Calculated properties

With r2SCAN meta-GGA, we obtain for SiGeC2 in P3m1 (at 2 GPa) an average volume per atom of 11.0 Å3/atom.
With DFT (PBEsol), we obtain for Ba2AlGaSn2H2 in P3m1 (+2.25% uniaxial strain along [0001]) an average volume per atom of 23.7 Å3/atom.